Simulation summary

Crystal & Space group & Case & Functional & Mean distance from O to 2 Si neighbours (for the defect's O) [Å] & Mean distance from N to 3 Si neighbours (for the defect's N) [Å] \\
\hline
4H-SiC & P63mc & N on C's site next to O on C's site, 4H polytype, charge -1, C1 symmetry & RPBE at r²SCAN's lattice & 1.673 & 1.776 \\